Computed values

HSE06 + one-dimensional multiphonon theory gives a missing oxygen atom neighboring substitutional aluminum on the gallium site in IGZO (P2/m, no. 10) (cations ordered, O site, first shell of 1 Ga + 3 In with mean distance 2.15 Å, m_tot = 1 μB at q = +1 and 0 μB at q = 0, metastable (not lowest-energy) state at q = 0) (remark: one charge is never the lowest (negative U); the pair isn't bound at some charges; near or past the s-wave limit, so it only shows fast capture; such values missed their lab check badly, and real capture can be far faster) an electron capture cross section by direct multiphonon emission at room temperature for the defect in charge state +1 of 3.3e-14 cm², an electron capture cross section by direct multiphonon emission at 150 K for the defect in charge state +1 of 5e-15 cm², an electron capture cross section by direct multiphonon emission at 450 K for the defect in charge state +1 of 6.6e-14 cm², a Cn (300 K, direct multiphonon capture, defect charge q = +1 before capture) of 7.7e-07 cm³/s and a thermal activation energy of σn near 300 K, electron capture at q = +1 of 0.06 eV.